Simulation summary

DFT (PBEsol) gives NaNCO in R3m (remark: without LO-TO splitting) a highest-frequency Γ mode without LO–TO splitting of 2268 1/cm.